ωB97X-D3(BJ) predicts that gaseous Mo(CO)6⁺ (doublet, cation of: hexacarbonylmolybdenum) has an energy of zero-point vibrations of 1.323 eV.
ωB97X-D3(BJ) gives gaseous Si(SiH3)2⁻ (doublet, anion of: bis(silyl)silicon) an energy of zero-point vibrations of 1.332 eV.
ωB97X-D3(BJ) predicts that gaseous MnS2⁻ (quintet, anion of: manganese disulfide) has an energy of zero-point vibrations of 0.057 eV.
ωB97X-D3(BJ) predicts that gaseous SnH3(SH) (name: trihydrido(sulfanyl)tin) has an energy of zero-point vibrations of 0.813 eV, a lowest harmonic frequency of 131 1/cm and a harmonic wavenumber of the highest-frequency mode of 2755 1/cm.